DFT results

1. MgAlBF₈ in #8: PBEsol+D3(BJ) ΔE_mix vs. C2/m MgB₂F₈ and C2/m MgAl₂F₈ 10.56 meV atom⁻¹